Simulation summary

Fd-3m YNi2(110) on I41/amd CaCrO4(101) was studied in r²SCAN+rVV10 (remark: this method failed a lab check: work of separation), where its ideal work of separation (W$_{sep}$) equals 3.29 J/m^2.
Within r²SCAN+rVV10, the Ir$_3$Si$_4$ (100)/NaTmS$_2$ (10$\bar{1}$1) interface (remark: this method failed a lab check: work of separation) is found to have an ideal work of separation (W$_{sep}$) of 1.13 J/m^2.
the AlSb (110)/LaRhO$_3$ (100) interface was studied in r²SCAN+rVV10, where its ideal work of separation (W$_{sep}$) equals 2.08 J/m^2, its shortest film–substrate distance equals 1.75 Å and its interface dipole potential equals 0.24 eV.
Within r²SCAN+rVV10, the Bi$_2$Te$_2$S (0001)/t-HfO$_2$ (101) interface is found to have an ideal work of separation (W$_{sep}$) of 0.32 J/m^2, a shortest film–substrate distance of 3.23 Å and an interface dipole potential of -0.21 eV.